DFT results

According to rev-vdW-DF2, splitting of Co(PF₃)₃* into co-products Co(PF₃)₂* and PF₃* on the (0001) face of cobalt has a Co-F distance in the transition state (breaking bond) of 2.64 Å, a magnitude of the transition state's imaginary frequency (rigid slab) of 41 cm-1, a net Bader charge on the adsorbate in the transition state of -0.29 e and a zero-point correction to the forward barrier of -0.02 eV.